Calculated properties

Al2AsSb [R-3m], Te substituting for Sb, 1 in 13 | HSE06 | electronic density of states near the Fermi level (within about 0.4 eV) 0.284 states/eV per atom
permingeatite (Cu3SbSe4), tellurium substitutional on antimony, 1 in 4 | vdW-DF-cx | electronic density of states near the Fermi level (within about 0.4 eV) 0.403 states/eV per atom